Computed values

WRu5, (10-10) film, about 8 Å thick ({11-20} on the underlying hexagonal axes), with Ir for the outermost Ru by DFT-HSE06 -> WF 4.68 eV
Hg2Zn7CdS4Se6 (space group Cm) by DFT-r2SCAN -> directionally averaged hole effective mass (harmonic mean) 0.339 m0, HgZn4S2Se3–HgCd4S2Se3 mixing energy (R3m endmembers as reference) 7.603 meV/atom